DFT results

CsGa3(SeO3)2F6 [P63mc]
functional: r2SCAN
shear modulus: 26.6 GPa
Young's modulus (Y): 65.1 GPa
Poisson's ratio ν: 0.22
mass density: 4.39 g/cm3
bulk modulus (K): 31.7 GPa
Ranganathan–Ostoja-Starzewski anisotropy index: 2.0

CuRh5Se8 [F-43m]
functional: r2SCAN
net spin moment: 0.00 μB per atom

LiNa3O6RuZn [C2, no. 5]
functional: r2SCAN
atomic volume: 10.5 Å³/atom

MgNi2O3 [P-3m1, no. 164]
functional: r²SCAN+U
effective mass of conduction electrons within the a–b plane: 1.8 mₑ
effective mass of electrons along the crystallographic c axis: 2.5 mₑ